Simulation summary

r2SCAN, on the structure from r2SCANh predicts that AsInTeZn (space group #160) has an optical relative permittivity at the r²SCAN level of 10.27.

r2SCAN, on the structure from r2SCANh predicts that Ag2BeSiTe4 (space group #82) has an optical relative permittivity at the r²SCAN level of 8.92.

r2SCAN, on the structure from HSEsol gives Al2As4MgSn (space group #121) an optical relative permittivity at the r²SCAN level of 8.90.

r2SCAN, on the structure from HSEsol predicts that GaAl3Sb4 (space group P-43m) has an optical relative permittivity at the r²SCAN level of 11.07.